Computed values

Q: What does r²SCAN + SOC + Boltzmann transport give for AgCa [Cmcm, No. 63] (remark: the same calculation in r2SCAN missed its lab check)?
A: The phonon-limited electrical resistivity along a at 373 K is 19.2 micro-ohm cm, the electron-phonon resistivity at 373 K along [010] is 17.2 micro-ohm cm, the ρph along the c axis at 373 K is 9.51 micro-ohm cm and the orientationally averaged phonon-limited resistivity at 373 K is 13.9 micro-ohm cm.

Q: What does r²SCAN+rVV10 give for wurtzite AlN:Hf with 12.5% cation-site substitution and 4.17% of cation sites vacant for charge compensation (stress-free, one quasi-random Al40Hf6N48 cell)?
A: The c-axis longitudinal acoustic velocity with piezoelectric stiffening is 8.35 km/s.

Task: estimate the r²SCAN+rVV10 result for the etch step (*Si)2(*SiF)SiF + HF(g) → (*Si)2SiF2 + *SiHF (HF breaking the Si-Si dimer bond; biaxially strained by -2%) on F-terminated Si(100)-(2×1) (one F per dimer atom) (1.14 nm² cell) (remark: not checked against measurements).
Answer: E_ads of the reactant (negative if bound) -0.42 eV and energy of the product state with respect to the non-interacting reactants -1.59 eV

Task: estimate the ωB97M(2) with measured sublimation enthalpies result for the reaction IrH(PF3)4(g) + CH3OH(g) + 7/4 O2(g) → Ir(s) + 4 PF3(g) + CO2(g) + 5/2 H2O(g) (remark: the same calculation in ωB97M-V missed its lab check).
Answer: 298 K reaction enthalpy -5.00 eV

Task: estimate the DFT (LDA) result for rutile TiO₂ with 2 La_Ti and 1 V_O per 8-f.u. cell (lowest arrangement found, (001) film at 0% biaxial strain, space group P1) (remark: not checked against measurements; the rutile cell is partly reconstructed).
Answer: strain energy relative to the unstrained cell 0.0 meV per formula unit and average biaxial stress (+ tensile, − compressive) 0.0 GPa

Task: estimate the PBEsol + transition-state theory with r²SCAN vibrations result for an isolated Al adatom on C2/m-phase CuAl(001) with Al/Cu termination (ideal cut, lowest-energy termination, cell with β = 125°) (remark: the same calculation in r2SCAN missed its lab check on pure metals' adatoms).
Answer: log10 of the surface-defect hopping diffusivity in cm²/s at 300 °C, parallel to [01̄0] -6.6, log10 surface mass diffusivity δD [cm³/s], stoichiometric crystal, [01̄0] direction, 100 °C -21.8, log10 surface mass diffusivity δD [cm³/s], stoichiometric crystal, [01̄0] direction, 300 °C -17.7 and log10 surface mass diffusivity δD [cm³/s], stoichiometric crystal, [01̄0] direction, 400 °C -16.6

Q: What does ωB97M(2)//PBE0-D3(BJ) give for the gas-phase reaction ZrCl4(NMe3) → ZrCl4 + NMe3 (remark: not checked against measurements)?
A: The DH_298 (bond dissociation enthalpy) is 104.0 kJ mol⁻¹.

Q: What does DFT-HSE06 give for a vacancy–carbon defect pair (VO–CO) in monoclinic zirconia (charge -1, spin 1/2, on the O site with 4 Zr at a mean 2.21 Å and the O site with 3 Zr at a mean 2.09 Å, about C1 symmetry, nucleus: Zr with 6 O at 2.10 to 2.30 Å and 1 C at 2.19 Å, 6.19 Å from the atom with the most spin) (remark: hardly checked against measurements for such a metal; much of the isotropic part may be the PAW potential's error; the isotropic part is numerically unsure by about 3 MHz; the orbital term is left out, and may be large; the isotropic part lacks core polarization)?
A: The ⁹¹Zr Fermi contact term A_iso is -13.7 MHz.

Q: What does DFT-r2SCAN give for S on the Si site at the Σ11 (113)[11̄0] symmetric tilt grain boundary in fluorite NiSi₂ (one solute atom per 0.72 nm²) (remark: not checked against measurements)?
A: The solute-induced change in the work of separation per solute atom in the Rice-Wang model, solute staying where cleavage leaves it (negative = embrittling) is -0.30 eV, the ΔW_sep per unit area, no solute redistribution after cleavage is -0.07 J/m2 and the ΔE_seg,surf vs substitutional site in bulk NiSi₂, as-cleaved solute position, negative if bound is -1.97 eV.

Task: estimate the DFT-r2SCAN result for an O atom (neighbours Ga at 1.83 Å (which has 4 O), Ga at 1.90 Å (5 O), Ga at 1.94 Å (5 O); H at 2.26 Å; 2.26 Å from the defect) at interstitial H (charge 0; as H on metal; nearest metals Ga at 2.1 Å, Ga at 2.1 Å, Ga at 2.6 Å, Ga at 3.0 Å and Ga at 3.1 Å) in indium gallium oxide (amorphous, 1 In per 5 Ga) (remark: a learned potential made the glass; this form is never the stable one in HSE06).
Answer: s-projected atomic spin population (PAW sphere) 0.004 electrons and p-electron spin moment of the atom within its PAW sphere 0.067 electrons

Q: What does ωB97M-V//ωB97X-D3(BJ) give for the product complex (PC) for the ligand exchange IrF₆(g) + TiCl₄(g) → IrClF₅(g) + TiCl₃F(g) (quartet) (remark: not checked against measurements; strong spin-orbit coupling is left out)?
A: The enthalpy minus the summed enthalpies of the isolated reactants, all at 298 K is -94.2 kJ mol⁻¹.

Task: estimate the r²SCAN+rVV10 result for the reaction O-SiH2(NHtBu)* → O-SiH2(NH2)* + Me2C=CH2 (alkene elimination; following O-H* + SiH2(NHtBu)2 → O-SiH2(NHtBu)* + tBuNH2; the grafted Si is bonded to one O of the surface) on α-cristobalite SiO₂(101) with 4.9 single Si-OH groups per nm² (1.63 nm² cell) (remark: not checked against measurements).
Answer: ΔE to the non-interacting products (reaction energy) 0.92 eV, reaction energy to the adsorbed products, before desorption 0.63 eV and desorption energy of the gaseous product 0.29 eV

Task: estimate the DFT-PBEsol result for the Cu surface vacancy at the fcc Cu (311) surface (in a larger cell of 165 sites, ideal cut) (remark: not checked against measurements).
Answer: formation energy relative to the bulk 0.32 eV

Task: estimate the r²SCAN+rVV10 result for the band of the antisymmetric N-H stretch of weakly hydrogen-bonded NH2 bonded to Si (5 modes per cell) at the reacting site before the step Mo(CO)6 → Mo(CO)5* + CO on β-Si₃N₄(0001) with surface densities of 6.0 nm⁻² for NH₂ and 6.0 nm⁻² for NH (1.5 nm² cell) (remark: not checked against measurements).
Answer: IIR per cell (E ⊥ surface) 18 km/mol

Task: estimate the DFT-HSE06 result for nitrogen substituting for oxygen in amorphous indium gallium zinc oxide (In:Ga:Zn = 2:1:1) (Fermi level at the conduction band minimum, against ½N2 and ½O2) (remark: a learned potential made the glass; not checked against measurements, and a related check on crystals missed; a single hole may be bound too weakly).
Answer: std. dev. of formation energy over sites, q = 0 0.22 eV

Task: estimate the DLPNO-CCSD(T)/CBS//B3LYP-D4 plus ωB97M-V/SMD solvation result for the Si-N bond-breaking reaction in wet etching of silicon nitride by aqueous F⁻ (cluster model Si(OH)₃-NH₂) (1 further explicit water, etchant at 1 mol/L, associative path) (remark: this method missed its lab check; the change with temperature is unreliable; with so few waters the separated reactants lie too high, so the etchant seems too reactive; ωB97M-V's Si-N barriers are far below those from measured etch rates).
Answer: log10(k_Eyring/s⁻¹) per bond at 80 °C with 1 mol/L etchant 9.3

Task: estimate the optB88-vdW//rev-vdW-DF2 result for the step in which adsorbed CH₃NCH₂ and adsorbed O react to give adsorbed CH₃NCH and adsorbed OH on Ru(0001) (remark: the same calculation in rev-vdW-DF2 missed its lab check).
Answer: E_act vs. separately adsorbed reactants 1.40 eV

Task: estimate the ωB97M-V//r²SCAN+rVV10 result for the reaction SiH3* + H* → SiH4(g) (recombinative desorption) at an adatom and the nearest rest atom (N-SiH3 and Ga-H) on otherwise H-terminated GaN(0001)-(2×2) with N adatoms (1.05 nm² cell) (remark: not checked against measurements).
Answer: ΔE to the non-interacting products (reaction energy) 3.72 eV, reaction energy to the adsorbed products, before desorption 3.16 eV and desorption energy of the gaseous product 0.55 eV

Task: estimate the DFT-r2SCAN result for wz-AlN:Be,Ti with 8.33% Be and 8.33% Ti as percentages of all cation sites (stress-free, one quasi-random Al40Be4Ti4N48 cell, single domain) (remark: the same calculation in r2SCAN+rVV10 missed its lab check).
Answer: piezoelectric coefficient d33 6.8 pm/V, piezoelectric coefficient d31 -2.5 pm/V, piezoelectric coefficient d15 -1.7 pm/V and effective thin-film piezoelectric constant d33,f, clamped in plane, along c 5.12 pm/V

Task: estimate the ωB97M-V without VV10//ωB97X-D3(BJ) result for gaseous Ru(CO)(N2) (name: carbonyl(dinitrogen)ruthenium) (remark: not checked against measurements).
Answer: mean static electronic polarizability volume α′ 11.6 Å³

Q: What does RPBE give for the hcp Ru(0001) / Mo-terminated W5Si3-type Mo5Si3(110) junction (listed from the bottom up, matched at 16:3 surface cells, strained by up to 1.3%, each crystal's close-packed rows turned from the last one's by 9°) (remark: the same calculation in r2SCAN missed its lab check; an idealized interface; a lower structure may exist)?
A: The Wa for Mo₅Si₃ over Ru is 4.13 J/m2.

Q: What does ωB97X-D3(BJ) give for the gas-phase silylation Mo((CH3)3CN)2(N(CH3)2)2 + Si2H6 → Mo((CH3)3CN)2(N(CH3)2)(SiH3) + SiH3N(CH3)2?
A: The Mo-Si bond length in the first product (bond formed by the reaction) is 2.52 Å, the Mayer bond order (MBO) of the newly formed Mo–Si bond in the first product is 0.92, the first product's Hirshfeld charge on molybdenum is 0.61 e, the Si-N bond length in the second product (bond formed by the reaction) is 1.72 Å, the Mayer's bond order for the new silicon-nitrogen bond in the second-listed product is 1.11 and the Hirshfeld atomic charge of Si in the second reaction product is 0.34 e.

Task: estimate the LC-ωPBE-D3(BJ)/SMD//B3LYP-D4 result for H₂F₃⁻-mediated Si–Si scission of SiH₃-SiH₃ (a cluster representing silicon) in aqueous medium (3 further explicit waters, etchant at 1 mol/L, associative path) (remark: this method missed its lab check).
Answer: ΔGRC relative to isolated reactants (T = 25 °C) 27.9 kJ mol⁻¹, first transition-state Gibbs energy referenced to infinitely separated reactants (silicon–fluorine bond formation and 2 hydrogen transfers, 25 °C) 80.2 kJ mol⁻¹, G(adduct intermediate) − G(separated reactants) at 25 °C 71.4 kJ mol⁻¹, ΔG‡ of TS2 for Si–Si scission with 2 H transfers at 25 °C, measured from the separated reactants 107.3 kJ mol⁻¹ and G_rel of the product complex (25 °C, reference: infinitely separated reactants) -55.9 kJ mol⁻¹

Q: What does HSE06-D3(BJ)//r²SCAN+rVV10 give for the reaction O-H* + Hf(OtBu)4 → O-Hf(OtBu)3* + tBuOH (Hf(OtBu)4 = tetrakis(tert-butoxo)hafnium) at a full inhibitor layer of aniline (bound by aniline + OH* → C6H6N* + H2O; 4.2 per nm²) on a-HfO₂ with a surface OH coverage of 6.7 per nm² (1.19 nm² cell) (remark: not checked against measurements; a surface atom is drawn up, over an unknown barrier; an unconfirmed saddle; crowded by its periodic images; one patch of a glass that a learned potential made)?
A: The activation barrier relative to the adsorbed state is 2.66 eV.

Q: What does r²SCAN-D4//PBE0-D3(BJ) give for the gas-phase reaction ZnH(iPr) → ZnH + iPr (remark: the same calculation in ωB97M-V missed its lab check)?
A: The DH_298 (bond dissociation enthalpy) is 235.3 kJ mol⁻¹.

Task: estimate the DFT-r2SCAN result for wurtzite GaN with 8.33% Y on the cation sublattice ((0001) film at -1% biaxial strain, one quasi-random Ga44Y4N48 cell, uniform polarization reversal through the layered hexagonal structure) (remark: not checked against measurements).
Answer: energy barrier to polarisation reversal, ΔEb 540.3 meV per formula unit and energy of the switched state relative to the initial state, with the dopant sites unchanged 0.4 meV per formula unit

Task: estimate the RPA@r²SCAN on r²SCAN+rVV10 geometries result for layered hexagonal AlN with buckling suppressed by constraint (clamped to the wurtzite phase's (0001) plane at +1% biaxial strain) (remark: not checked against measurements).
Answer: energy relative to the wurtzite film 359.3 meV per formula unit

Task: estimate the DFT-r2SCAN result for the tin vacancy (VSn) in rutile tin dioxide [P4₂/mnm, No. 136] (charge -4).
Answer: average Bader charge of 2 O atoms 2.1 Å from the defect center -1.17 e, average Bader charge of 4 O atoms 2.2 Å from the defect center -1.25 e, average Bader charge of 2 Sn atoms 3.1 Å from the defect center 2.57 e and average Bader charge of 8 Sn atoms 3.7 Å from the defect center 2.54 e

Q: What does ωB97M-V//ωB97X-D3(BJ) give for the gas-phase dissociative electron attachment e⁻ + FeCp(SiH3)(CO) → FeCp(CO) + SiH3⁻ (remark: not checked against measurements)?
A: The thermodynamic threshold (T = 0 K) is 0.58 eV.

Task: estimate the B3LYP-D4/C-PCM with no outer waters result for aqueous [Fe(C3H7NO2)(OH)(H2O)4]²⁺ (octahedral, sextet, ligand bound by 1 carboxyl O, protonated at amine N; ligand, in any protonation state: L-alaninate).
Answer: highest normal-mode frequency (harmonic) 3815 cm⁻¹

Q: What does DFT-HSE06 give for a substitutional rhenium impurity at the gallium site (ReGa) in IGZO [P2/m, No. 10] (Ga and Zn ordered in rows, charge +3, spin 1/2, about Cs symmetry, nucleus: In with 6 O at 2.11 to 2.36 Å, 3.72 Å from the atom with the most spin, mean of 2 alike) (remark: the sign means little, as η is near 1)?
A: The ¹¹⁵In nuclear quadrupole coupling constant is 188 MHz and the asymmetry parameter of the electric-field-gradient (EFG) tensor is 0.91.

Q: What does B2GP-PLYP-D3(BJ)//ωB97X-D3(BJ) give for the gas-phase dissociative ionization e⁻ + In(OiPr) → In + OiPr⁺ (rearranged) + 2 e⁻ (remark: not checked against measurements)?
A: The thermodynamic threshold (T = 0 K) is 9.19 eV.